HSE06 at r2SCAN's lattice predicts that a pair made of substitutional Mg on the Al site and substitutional N on the O site in rhombohedral LaAlO3 (charge +2, C1 symmetry, local vibrational mode: the 2nd highest of 2 found about its light atoms) (remark: its lab check passed, but had no case like this) has a harm. freq. of 888 1/cm.
rev-vdW-DF2 gives the band of the antisymmetric C-H stretch of CH3 bonded to N (the 2nd highest in wavenumber of 3 such; one mode per cell) at the reacting site after the step SiMe3(NMe2) → SiMe3* + NMe2* on bare (0001) facet of β-phase Si3N4 (cell area 1.5 nm²) (remark: such values missed their lab check in r2SCAN+rVV10; the product may have lower forms) a harm. freq. of 3003 1/cm.
rev-vdW-DF2 gives the band of the Hf-O stretch of O bonded to Hf and two La (one mode per cell) at the reacting site after the step HfCl4 → HfCl3* + Cl* on bare hexagonal La2O3(0001) (cell area 1.2 nm²) (remark: such values missed their lab check in r2SCAN+rVV10; other bonds also changed, which the equation doesn't show; the product may have lower forms) a harm. freq. of 670 1/cm.
r2SCAN+rVV10 predicts that the band of the Mo-F stretch of F bonded to Mo and W (one mode per cell) at the reacting site after the step WF5* → WF4* + F* (earlier: WF6 dissociates at its bond to F) on pristine Mo(110) slab (cell area 1.1 nm²) (remark: such values missed their lab check in r2SCAN+rVV10; other bonds also changed, which the equation doesn't show; the product may have lower forms) has a harm. freq. of 364 1/cm.
PBEsol at r2SCAN's lattice gives a pair made of substitutional B on the Ge site and substitutional P on the Ge site in zinc blende SiGe (an ordered alloy, charge 0, Cs symmetry, local vibrational mode: the 2nd highest of 10) a harmonic vibrational frequency (64-site supercell, single k-point) of 605 1/cm.
PBEsol gives the band of the umbrella of CH3 bonded to N (4 modes per cell) at the reacting site after the step Hf-O-H* + SiH(NMe2)3 → Hf-O-SiH(NMe2)2* + HNMe2 (earlier: HfCl4 binds at O-H and loses Cl as HCl, then H2O replaces the grafted group's Cl with OH, releasing HCl (three times)) on (101) surface of α-cristobalite SiO2 with 4.9 Q³ silanols/nm² (cell area 1.6 nm²) (remark: such values missed their lab check in r2SCAN+rVV10; the product may have lower forms) an intensity-weighted band centre (harmonic) of 1375 1/cm.
r2SCAN predicts that O on S's site in 2H-MoS2 (P63/mmc) (2H polytype, at the measured lattice, charge 0, C3v symmetry, local vibrational mode: the 2nd highest of 3, 2-fold degenerate) (remark: may lie within the host's longitudinal optical band) has a harm. freq. of 487 1/cm and a harmonic frequency from the reduced set of displacements used to compare functionals of 489 1/cm.
r2SCAN predicts that a pair made of substitutional Hf on the Al site and the H interstitial in theta-Al2O3 (charge -2, Cs symmetry, local vibrational mode: the highest of 3) has a harm. freq. of 1699 1/cm, a harmonic vibrational frequency (100-site supercell, single k-point) of 1717 1/cm and an ω_harm (defect H → D) of 1223 1/cm.
r2SCAN+rVV10 predicts that a gain peak (mostly the Ge-H stretch of GeH2 bonded to C and Si) in the infrared difference spectrum (after less before, reacting groups only, field normal to the surface, 20 cm-1 line width) of the step GeH3CH3(g) → GeH2CH3* + H* (at the two atoms of one dimer (bare Si and bare Si)) on bare Si(001)-2×1 (cell area 2.4 nm²) (remark: the product may have lower forms) has a harm. freq. of 2126 1/cm.
PBEsol predicts that the band of the bend of NH bonded to three Al (the 2nd highest in wavenumber of 3 such; one mode per cell) at the reacting site after the step N-H* + N-Hf(NH2)3* → (N)2Hf(NH2)2* + NH3 (earlier: HfCl4 binds at N-H and loses Cl as HCl, then NH3 replaces the grafted group's Cl with NH2, releasing HCl (three times)) on AlN(10-10), with one NH2 on each top Al and one H on each top N (0.9 nm² cell) (remark: the product may have lower forms) has a harm. freq. of 991 1/cm.
PBEsol gives the band of the bend of SiH bonded to two Cl and Ge (the higher in wavenumber of 2 such; one mode per cell) at the reacting site after the step SiH2Cl2(g) → SiHCl2* + H* (at the two atoms of one dimer (bare Ge and bare Ge)) on bare Ge(001)-2×1 (cell area 2.6 nm²) (remark: the product may have lower forms) a harm. freq. of 735 1/cm.
r2SCAN+rVV10 predicts that the band of the antisymmetric Ti-O stretch of OH bonded to three Ti (mixed with the antisymmetric Ti-O stretch of O bonded to Mo and three Ti; 5 modes per cell) at the reacting site after the step O-H* + MoO2Cl2 → O-MoO2Cl* + HCl on TiN(111) with a full layer of O where the next N would be and H on 1/3 of those O (cell area 0.9 nm²) (remark: such values missed their lab check in r2SCAN+rVV10; an idealized termination; the product may have lower forms; less sure, as it couples to atoms that were held) has an intensity-weighted band centre (harmonic) of 362 1/cm and a harmonic band position after H → D exchange of 351 1/cm.
PBEsol predicts that the band of the symmetric Al-Mo stretch of Mo bonded to four Al, two Cl and O (mixed with the motion of the slab's own bonds; Mo-Cl stretch of Cl bonded to Mo; one mode per cell) at the reacting site after the step MoO2Cl2 → MoOCl2* + O* on pristine Al(111) slab (cell area 1.1 nm²) (remark: such values missed their lab check in r2SCAN+rVV10; the product may have lower forms; less sure, as it couples to atoms that were held) has a harm. freq. of 343 1/cm.
PBEsol at r2SCAN's lattice gives a pair made of substitutional Ag on the Zn site and substitutional Al on the Zn site in ZnO (charge 0, C1 symmetry, local vibrational mode: the 2nd highest of 8) (remark: its lab check passed, but had no case like this) a harm. freq. of 665 1/cm.
rev-vdW-DF2 predicts that the band of the up-and-down vibration of H bonded to three Rh (2 modes per cell) at the reacting site after the step H2 → H* + H* (H2 dissociates at a bond to H) on bare Rh(111) (1.0 nm² cell) (remark: such values missed their lab check in r2SCAN+rVV10; the product may have lower forms) has an intensity-weighted band centre (harmonic) of 1113 1/cm.
HSE06 at r2SCAN's lattice predicts that N on P's site next to interstitial H in zinc-blende GaP (F-43m) (charge -1, C2v symmetry, local vibrational mode: the highest of 6, an asymmetric Ga-H-Ga stretch) (remark: the cell may be too small) has a harmonic vibrational frequency (64-site supercell, single k-point) of 1308 1/cm.